First-principles data

compound, symmetry, case, functional, result
(110) GeSiO4 surface, "I41md, No. 109", 8.6 Å thick film, GGA-PBEsol, average distance from each atom to its closest neighbor 1.768 Å; slab thickness d between the centres of the outermost atoms 8.367 Å; minimum interatomic distance 1.704 Å
(010) LiNb2O5 surface, "Pmmn, No. 59", 12.1 Å thick film, GGA-PBEsol, electron work function 3.39 eV